Calculated properties

crystal & space group & case & functional & remark & result \\
\hline
HfZr3C4 & Pm-3m & +2.4% biaxial strain in the (110) plane & r²SCAN & - & mean density of states in a window of roughly ±0.2 eV centred on EF 0.124 states/eV per atom; E_strain 23.41 meV atom⁻¹; mean in-plane stress (negative in compression) 11.64 GPa \\
orthorhombic W5Co & Cmmm, orthorhombic & at 7.5 GPa & LDA & - & mean density of states in a window of roughly ±0.2 eV centred on EF 0.967 states/eV per atom; spin polarization around the Fermi energy -16.75 %; maximum local spin moment 0.943 μ_B \\
trigonal TlGaSeTe & P-3m1, trigonal & - & r²SCAN+D3(BJ) & - & mean density of states in a window of roughly ±0.2 eV centred on EF 0.052 states/eV per atom \\
hexagonal YPt5 & P6/mmm, hexagonal & - & LDA & - & mean density of states in a window of roughly ±0.2 eV centred on EF 0.664 states/eV per atom \\
tetragonal HgPtAs & P4/nmm, tetragonal & at 1.5 GPa & PBEsol & doubtful & mean density of states in a window of roughly ±0.2 eV centred on EF 0.433 states/eV per atom \\
monoclinic Ti2PtNiSi4 & Pm, monoclinic & ε_biax = -0.5% in the (001) plane & LDA & - & mean density of states in a window of roughly ±0.2 eV centred on EF 0.333 states/eV per atom; E_strain 0.566 meV atom⁻¹; mean in-plane stress (negative in compression) -1.111 GPa \\
rock-salt InP & Fm-3m & - & r²SCAN & - & mean density of states in a window of roughly ±0.2 eV centred on EF 0.492 states/eV per atom; average vF 7.119 10⁵ m/s; energy difference ΔE with respect to the zincblende phase 276.6 meV atom⁻¹ \\
cubic TiNi2Al & Fm-3m, cubic & - & r²SCAN & - & mean density of states in a window of roughly ±0.2 eV centred on EF 0.817 states/eV per atom; average vF 3.241 10⁵ m/s \\
cubic europium monotelluride & Fm-3m, cubic & +1% axial strain in the [111] direction & PBE & doubtful & mean density of states in a window of roughly ±0.2 eV centred on EF 0.590 states/eV per atom; spin polarization around the Fermi energy 83.73 % \\
orthorhombic SiGe & Iba2, orthorhombic & - & PBEsol & - & mean density of states in a window of roughly ±0.2 eV centred on EF 0.201 states/eV per atom \\
rhombohedral calcium subnitride & R-3m, rhombohedral & - & PBE+D3 & - & mean density of states in a window of roughly ±0.2 eV centred on EF 0.305 states/eV per atom; average vF 4.561 10⁵ m/s \\
trigonal InBNAs & P3m1, trigonal & at 2 GPa & r²SCAN+rVV10 & - & mean density of states in a window of roughly ±0.2 eV centred on EF 0.360 states/eV per atom \\
hcp Cd & P63/mmc & - & LDA & - & mean density of states in a window of roughly ±0.2 eV centred on EF 0.230 states/eV per atom; average vF 13.92 10⁵ m/s \\
orthorhombic MgW & Cmmm, orthorhombic & - & WC & - & mean density of states in a window of roughly ±0.2 eV centred on EF 0.534 states/eV per atom \\
tetragonal Ag3Pd3Sb2 & I-4m2, tetragonal & - & revTPSS & - & mean density of states in a window of roughly ±0.2 eV centred on EF 0.478 states/eV per atom \\
1T-germanium(IV) selenide & - & in the unit cell of SnSe2 & rev-vdW-DF2 & doubtful & mean density of states in a window of roughly ±0.2 eV centred on EF 0.333 states/eV per atom \\
tetragonal arsenic dioxide & P4_2/mnm, tetragonal & - & r²SCAN & - & mean density of states in a window of roughly ±0.2 eV centred on EF 0.302 states/eV per atom \\
orthorhombic copper germanium selenide & Imm2, orthorhombic & ε_biax = -0.5% in the (001) plane & PBE+D3 & - & mean density of states in a window of roughly ±0.2 eV centred on EF 0.144 states/eV per atom \\
monoclinic TiMnPb2Si2 & C2/m, monoclinic & - & optB88-vdW & - & mean density of states in a window of roughly ±0.2 eV centred on EF 0.712 states/eV per atom; spin polarization around the Fermi energy -25.29 %; maximum local spin moment 3.510 μ_B \\
hexagonal AsVSe4 & P-6m2, hexagonal & - & LDA & - & mean density of states in a window of roughly ±0.2 eV centred on EF 0.487 states/eV per atom; spin polarization around the Fermi energy -18.81 %; maximum local spin moment 0.778 μ_B \\
Sc3LaB & Pm-3m & on the lattice of Sc3LaN & PBE & - & mean density of states in a window of roughly ±0.2 eV centred on EF 1.221 states/eV per atom \\
hexagonal molybdenum monophosphide & - & ε_biax = +2.4% in the (0001) plane & PBEsol & - & mean density of states in a window of roughly ±0.2 eV centred on EF 0.453 states/eV per atom; average vF 5.558 10⁵ m/s; E_strain 18.96 meV atom⁻¹; mean in-plane stress (negative in compression) 8.710 GPa \\
rhombohedral PtAl3 & R-3m, rhombohedral & - & AM05 & - & mean density of states in a window of roughly ±0.2 eV centred on EF 0.324 states/eV per atom; average vF 6.253 10⁵ m/s \\
AuCuFe2P2 & P-4m2 & on the lattice of AuCuFe2As2 & PBE & - & mean density of states in a window of roughly ±0.2 eV centred on EF 0.975 states/eV per atom; spin polarization around the Fermi energy -53.10 %; maximum local spin moment 2.316 μ_B \\